crystal  system  theory  remark  result
aqueous cleavage of the Si-O bond of SiF2-O in the ring SiF2O(SiH2O)4 (a cluster model of SiO2) by HF  microsolvated by 3 extra waters, 1 mol/L etchant, associative route  r²SCAN-D4/SMD//B3LYP-D4  this method missed its lab check  ΔG‡ at 25 °C (maximum rise in G from the reactants or any prior minimum) 42.2 kJ mol⁻¹; log10 of the per-bond transition state theory rate in s⁻¹ at 25 °C in 1 M etchant 5.4
Br in place of one Si atom 4.6 Å below the Si-terminated NiSi2(111) surface  -  RPBE on rescaled rev-vdW-DF2 geometries  the same calculation in rev-vdW-DF2 missed its lab check on pure metals  substitution energy of Br for Si (Br referenced to gas-phase HBr minus ½ H2, Si to solid Si) 3.71 eV
bare Si(100) p(2×2) surface with tilted dimers  N atom (in C8H24N4Ta; bonded to 2 C and Ta, and to Si of the surface) of reacted Ta(NMe2)5 (split into C6H18N3Ta (on Si) and 2 × C2H6N (on Si)), adsorbed at a surface density of 0.85 × 10¹⁴ per cm²  r²SCAN+rVV10  other products may be lower  nitrogen–carbon bond length 1.48 Å; nitrogen–tantalum bond length 2.70 Å; adsorbate–surface N–Si bond length 1.86 Å; height h above the top non-H atom of the adsorbate-free slab 1.3 Å
ferroelectric o-phase (Pca21) HfO2 (001) layer between two grounded Re (0001) contacts  8 cation planes thick, hcp Re strained to fit the film, abrupt single-domain model, polarization counted from cubic fluorite, planes counted from the interface that the polarization points away from  r²SCAN+rVV10  not checked against measurements; the electrode is strained by up to 5.3%  out-of-plane polar shift between the cation and anion sublattices at cation layer 2 0.33 Å; out-of-plane polar shift between the cation and anion sublattices at cation layer 3 0.33 Å; out-of-plane polar shift between the cation and anion sublattices at cation layer 4 0.34 Å; out-of-plane polar shift between the cation and anion sublattices at cation layer 5 0.34 Å; out-of-plane polar shift between the cation and anion sublattices at cation layer 6 0.35 Å; out-of-plane polar shift between the cation and anion sublattices at cation layer 7 0.35 Å
amorphous SiO2 with 4.1 OH per nm²  band of the antisymmetric Si-O stretch of OH bonded to Si (mixed with the bend of OH bonded to Si; motion of the slab's own bonds; one mode per cell) at the reacting site after the step O-H* + SiMe3Cl → O-SiMe3* + HCl, 1.5 nm² cell  GGA-PBEsol  not checked against measurements; one small patch, and a learned potential made the glass; the product may have lower forms; rough, from few k-points  infrared band strength per cell, summed over the two in-plane axes 180 km/mol
Cl-covered Pt(111) at a coverage of 1.2 Cl atoms/nm², starting from the clean surface  reaction Cl(g) → Cl(surface), periodic surface cell, 0.80 nm² in area  r²SCAN+rVV10  this method missed its lab check; r2SCAN+rVV10's magnetism here may be an artefact  average ΔE of reaction over the coverage range from zero to the present coverage -2.99 eV
fault with a rigid-body translation of about [0.61 -0.59 0.55] originating from a 1/2[1 -1 1] antiphase domain boundary on (2 3 1) in CsCl-structure RuAl  -  r²SCAN  it slid to another displacement vector as it relaxed  interfacial excess volume per unit area 0.12 Å; min. Al-Al interatomic distance, d_min 2.59 Å; shortest Al-Ru contact 2.50 Å; min. Ru-Ru interatomic distance, d_min 2.48 Å
reaction TiCl(NH2)(g) + e⁻ → TiCl(g) + NH2⁻(g)  -  ωB97M-V//ωB97X-D3(BJ)  not checked against measurements  thermodynamic threshold energy at 0 K 3.36 eV
polar orthorhombic Hf0.5Zr0.5O2 (space group Pca2_1) with 6.25% of the cations replaced by V and 3.12% of the anions replaced by N  unstressed, disorder represented by a single Hf15Zr15V2O62N2 quasirandom cell  r²SCAN  not checked against measurements  mean electronic dielectric constant 5.06
gaseous Ni(CH2CHCH2)Cl  -  r²SCAN-D4//ωB97X-D3(BJ)  -  singlet–triplet gap (ET − ES) 55.9 kJ mol⁻¹
perovskite SrTiO3 with 1 Zn for Ti and 2 Ta for Ti in 8 formula units  lowest arrangement found, stress-free, space group P1, pseudocubic axes a ≤ b ≤ c  r²SCAN+rVV10  not checked against measurements; the cell is polar, so this may be a frozen ferroelectric's response; its symmetry isn't settled; omits the quantum motion that keeps real SrTiO3 non-polar; includes local shifts around the defects  ionic polarization P_ion (nominal charges) 8.4 μC/cm2
gas-phase dissociation AlCl3(SMe2) → AlCl2(SMe2) + Cl  -  CCSD(T)//ωB97X-D3(BJ)  not checked against measurements  BDE at 0 K 5.27 eV
bare Ir(111)  N atom (bonded to H and 2 C, and to Ir of the surface) of intact adsorbed HNMe2, coverage 0.98 per nm²  r²SCAN on r²SCAN+rVV10 geometries  -  Q_Bader of N (ground state) -1.10 e; Bader charge of N with the core hole (hole charge included) -1.18 e; Bader electron gain ΔN of the adsorbate in response to core ionization (overestimates the transferred charge) 0.46
atomic O adsorbed on bare Si0.5Ge0.5(100), with buckled dimers (p(2×2))  coverage 0.82 per nm²  r²SCAN+rVV10  one random arrangement of the alloy; a bond of the surface opens  minimum O-Si distance between adsorbate O and surface Si 1.62 Å
a 5-atom Ag cluster on bare ZrN(100)  unreacted with the surface  RPBE  the same calculation in r2SCAN+rVV10 missed its lab check; a larger cell may hold a lower, longer shape; the program warned about an electronic state  energy of the heaped or upright form less the flat-lying form 0.74 eV
Cu/1T-SnS2 monolayer (single adatom)  -  r²SCAN+rVV10  this method missed its lab check on barriers; may depend on the cell and k-mesh  lowest hopping diffusion barrier 0.660 eV
isolated H adatom on clean β-Si3N4(0001)  -  rev-vdW-DF2  the same calculation in r2SCAN+rVV10 missed its lab check on barriers; the surface is metastable, as it has a lower form  lowest hopping diffusion barrier 2.179 eV
ZnO (space group P63mc) doped with 1.2×10²¹ cm⁻³ Sb (2.78% of the Zn sublattice)  ordered neutral dopants, r2SCAN lattice parameters of the pristine host, site symmetry 3m, spin-orbit coupling neglected  LAK on r²SCAN geometries  the same calculation in HSE06 missed its lab check; another form is close in energy, and other methods may prefer it  rigid-band blue shift of the absorption edge of the undoped host at the same electron density 1.319 eV; optical effective mass of the undoped host in the rigid-band approximation at the same electron concentration 0.469 mₑ; unscreened plasma energy of the undoped host in the rigid-band approximation at the same electron concentration 1.86 eV
a-InGaZnO4 model prepared by cooling at 270 K/ps  In atom (bonded to 6 O; 3.85 Å from the defect) at an O vacancy holding one H (charge +1; as H on metal; the missing O was bonded to 1 In and 3 Zn; nearest metals Zn at 1.9 Å, Zn at 2.3 Å, In at 2.6 Å, Zn at 2.9 Å and Ga at 3.2 Å)  HSE06 on r²SCAN geometries  such values missed their lab check, which had only other elements; a learned potential made the glass; includes a lasting rearrangement of the glass  ¹¹⁵In nuclear quadrupole coupling constant (C_Q) 267 MHz
wurtzite Ga0.75Sc0.25N with B on 16.7% of the cation sites  stress-free, one quasi-random Ga28Sc12B8N48 cell  GGA-PBEsol  not checked against measurements  thickness-mode electromechanical coupling coefficient kt² 6.1 %
the reaction CCHCHCHCHCC* → CCHCHCCHCC* + H* on Mo(110)  -  optB88-vdW//rev-vdW-DF2  the same calculation in rev-vdW-DF2 missed its lab check  activation barrier relative to the adsorbed reactant 0.66 eV
4H-SiC  mercury-on-silicon substitution, hexagonal Si site, spin moment 2 μB in charge state 0 and 1 μB in charge state -1  r²SCAN  such values missed their lab check  PL band width W(0 K) for hole capture by the -1 state 0.29 eV
B1 YTe  cell and coordinates from the r²SCAN meta-GGA  HSE06 + Boltzmann transport with a constant relaxation time  the same calculation in r2SCAN missed its lab check on Hall coefficients for a constant mean free path; without dispersion, so weakly bound layers or chains may lie too far apart; the lattice has imaginary phonons at 295 K in one or more functionals  ordinary RH at 295 K (low-field limit, negative if electron-like) -2.81 ×10⁻¹⁰ m³/C
reaction SiH3OO(g) + e⁻ → O2(g) + SiH3⁻(g)  parent molecule: silylperoxyl radical  CCSD(T)//ωB97X-D3(BJ)  not checked against measurements  thermodynamic threshold energy at 0 K 0.72 eV